First-principles data

We ran HSE06 on r²SCAN geometries on an O atom (bonded to 2 In and 1 Ga; 3.62 Å from the defect) at an O vacancy (charge 0; the missing O was bonded to 2 In and 1 Ga; nearest metals In at 1.7 Å, In at 2.1 Å, Ga at 2.4 Å, Ga at 3.1 Å and Ga at 3.4 Å) in amorphous InGaZnO4 quenched at 270 K/ps (remark: such values missed their lab check; a learned potential made the glass; the structure isn't a minimum in HSE06) and found that its ¹⁷O quadrupole coupling constant (C_Q) is 5.78 MHz.